Computed values

Ti4Fe2As3 (Amm2), (010) surface, 5.5 Å film; r²SCAN (remark: doubtful); mean distance to the nearest neighbour 2.516 Å; distance between the film's outermost nuclei 4.332 Å; shortest distance between two atoms 2.454 Å
Ba$_{3}$Au (R-3m), (11-20) surface, 13.8-Å-thick slab; r²SCAN; mean distance to the nearest neighbour 3.547 Å; distance between the film's outermost nuclei 11.77 Å; shortest distance between two atoms 3.196 Å
half-Heusler ScPtSn, (1 1 0) surface, 4.5-Å-thick slab; r²SCAN; mean distance to the nearest neighbour 2.586 Å; distance between the film's outermost nuclei 2.476 Å; shortest distance between two atoms 2.515 Å
CaZnGa$_{3}$, thin film exposing the (100) face, approximately 8 Å thick, with Sr on the outermost Ca sites; GGA-PBEsol; mean distance to the nearest neighbour 2.676 Å; height between the outermost atoms 6.658 Å; distance from a replaced site to the nearest atom of the rest of the film 3.274 Å
Mg2Co3Ga (P63/mmc), (10-10) surface, 12.6 Å film; GGA-PBEsol; mean distance to the nearest neighbour 2.470 Å; distance between the film's outermost nuclei 11.29 Å; shortest distance between two atoms 2.236 Å
CoPd$_{4}$Ni$_{3}$ (P3m1), (11-20) surface, 6.6-Å-thick slab; GGA-PBEsol; mean distance to the nearest neighbour 2.446 Å; distance between the film's outermost nuclei 5.415 Å; shortest distance between two atoms 2.275 Å
LaY$_{4}$Al$_{2}$ (R-3m), (10-11) surface, 9.0-Å-thick slab; r²SCAN; mean distance to the nearest neighbour 2.947 Å; distance between the film's outermost nuclei 7.491 Å; shortest distance between two atoms 2.648 Å
LaPdCuSn$_{2}$ (P2$_{1}$/m), (0 1 0) surface, 13.4-Å-thick slab; r²SCAN; mean distance to the nearest neighbour 2.750 Å; distance between the film's outermost nuclei 11.83 Å; shortest distance between two atoms 2.564 Å